DFT results

Compound	Symmetry	Case	Theory	Remark	Result	lab value
orthorhombic Co4RuSi10	Immm	(001) plane strained biaxially by +0.75%	LDA	-	calculated band gap 0.00 eV	-
rhombohedral AlScN2	R-3m	+3% axial strain in the [11-20] direction	r²SCAN	-	volume 10.0 Å³/atom	-
trigonal TaSi2C3	P3m1	-	rev-vdW-DF2	-	volume 11.2 Å³/atom	-
tetragonal SnZnCu2O4	P4mm	-	PBE+D3(BJ)	-	formation energy -0.77 eV/atom	-
monoclinic W3NbS8	Cm	-	r2SCAN+D3(BJ)	-	shortest distance from W to its first shell of neighbours 2.405 Å; longest distance from W to its first shell of neighbours 2.414 Å	-
trigonal HfTe2	P-3m1	-	LDA (VWN)	-	density of states within about 0.2 eV of the Fermi level 0.310 states/eV per atom; mean Fermi velocity 5.218 10⁵ m/s	-
perovskite MgGeO3	Pnma	-3% uniaxial strain along [001]	PBE+D3	-	hole mass (harmonic mean over directions) 1.635 m_e; energy relative to the unstrained cell 7.229 meV/atom; uniaxial stress, positive in tension -8.058 GPa	-
rhombohedral NiPd	R-3m	atoms initially in the CuPt-type arrangement	LDA	doubtful: it includes the strain energy of another functional's geometry	energy relative to the R-3m structure 7.23 meV/atom	-
In2GaSb3	Pm	+1.5% uniaxial strain along [001]	PBE	-	lattice constant a 7.942 Å; lattice constant b 4.577 Å; lattice constant c 11.42 Å; density 5.316 g/cm³; mean distance to the nearest neighbour 2.783 Å; shortest distance from In to its first shell of neighbours 2.828 Å	-
CaCd2AsBi	P3m1	on the lattice of CaMg2AsBi	PBEsol	-	mean distance to the nearest neighbour 2.844 Å; mean distance from the Cd site to its first shell of neighbours 2.940 Å	-
anatase-type ZrO2	-	-	PBEsol	-	formation energy -3.48 eV/atom	ZrO2 (monoclinic, P21/c): formation enthalpy -1080 kJ/mol (298 K)
trigonal Zn2MgO3	P3m1	17% unlike-species pairs, P3m1 ordering	PBE	doubtful: it includes the strain energy of another functional's geometry	energy relative to the P3m1 order with 33% unlike pairs 2.281 meV/atom	-
cubic PbTiO3	Pm-3m	started as Pm-3m	PBE	-	calculated smallest direct gap 1.646 eV	-
trigonal Co2PCl	P3m1	-	PET-OMat-S (machine-learned potential)	without LO-TO splitting	highest zone-center phonon 428 cm-1	-
Na2ReMoO6	R-3	-	rSCAN	-	density of states within about 0.2 eV of the Fermi level 0.275 states/eV per atom	-
SnGeO4	Cmmm	+4.5% uniaxial strain along [100]	PET-MAD-S 1.6 (machine-learned potential)	without LO-TO splitting	highest zone-center phonon 777 cm-1	-